1. Ti3VTe8 in R-3m: r2SCAN magnetization M 0.14 Bohr magnetons per atom
2. Cu5Co3Ni6 in Cm: r2SCAN volume per atom 10.9 Å^3/atom
3. orthorhombic La₃B₂N₄ in Immm, F at the N position (FN), substituted fraction x = 1/16: HSE06 ΔE_sub -1.96 eV
4. monoclinic In₃N₂P in Cc, Ge at the P position (GeP), substituted fraction x = 1/6: HSE06 (remark: doubtful: it includes the strain energy of another functional's geometry) ΔE_sub 1.92 eV
5. ZnGa2SnN4 in Pmm2, neutral N interstitial, 32-atom cell: r²SCAN+rVV10 theoretical maximum bandgap in the neighbourhood of the Fermi energy 0.547 eV, theoretical energy separation between the highest filled and lowest empty states 0.000 eV
6. hexagonal TiNi₇ in P6̄m2, neutral Ti on the Ni site (TiNi) (site 1 of 3), 24-atom supercell: r2SCAN D(E) averaged from about 0.4 eV below to about 0.4 eV above EF 0.981 states/eV per atom, spin polarization around the Fermi energy -41.01 %, total spin moment per cell 4.622 μB, maximum atom-resolved spin moment 0.775 μB
7. CaAg4P2 in P42/mnm: PBEsol D(E) averaged from about 0.4 eV below to about 0.4 eV above EF 0.163 states/eV per atom
8. Pt2Pd3Cu in P4/mmm, (110) surface, 3.9 Å film: r²SCAN+SOC theoretical energy band gap 0.00 eV
9. cubic MnCo₂Sn in Fm3̄m: MS-B86bl D(E) averaged from about 0.4 eV below to about 0.4 eV above EF 0.440 states/eV per atom, spin polarization around the Fermi energy 45.79 %, maximum atom-resolved spin moment 3.289 μB; vs measured: ordered moment = 3.6 μB (L2_1, for Mn)
10. monoclinic Al₂S₂Te in C2/m: r²SCAN+D3(BJ) mean interatomic distance between tellurium and its 4 nearest neighbouring atoms 2.883 Å
11. AuInSn in Cm, Zn substituting for In (site 2 of 4), 1 in 12: HSE06 D(E) averaged from about 0.4 eV below to about 0.4 eV above EF 0.325 states/eV per atom
12. tetragonal CuHg₂GaS₄ in I4̄2m: PBEsol+D3(BJ) (remark: doubtful: it includes the strain energy of another functional's geometry) enthalpy of formation -0.44 eV per atom
13. rhombohedral RhCo₂Al₄(101̄1) slab in R3̄m, slab thickness = 10.4 Å: PET-OMat-S (machine-learned potential) surface energy 1.88 J/m²
14. VNi2Ge, (010) film, about 8 Å thick (on the ordered crystal's own axes), with Co for the outermost Ni: r2SCAN work function 4.64 eV
15. Cs2HgI4 in P21, neutral I vacancy (site 3 of 4), 28-atom cell, from the pure elements: PBEsol ΔEf 1.99 eV
16. RbScGaF7 in Amm2: r2SCAN (remark: doubtful: the cell and its end members may not have kept one structure) mixing enthalpy with respect to Cmmm RbSc₂F₇ and Cmmm RbGa₂F₇ 11.34 meV atom⁻¹